First-principles data

At the r²SCAN+rVV10 level, tetragonal (P42/nmc) ZrO2 with S on 1.56% of the anion sites (stress-free, Zr32O63S cell) shows an ECN of Zr of 6.4, a mean bond distance of Zr to its bonded neighbours of 2.147 Å, an ECN of O of 3.2, a mean bond distance of O to its bonded neighbours of 2.146 Å, an ECN of S of 3.8 and a mean bond distance of S to its bonded neighbours of 2.484 Å.